Computed values

Compound & Case & Theory & net magnetic moment μ [μB per atom] \\
\hline
elpasolite Cs$_{2}$CuF$_{6}$K & (111) biaxial strain, ε = -1.6% & HSE & 0.2 \\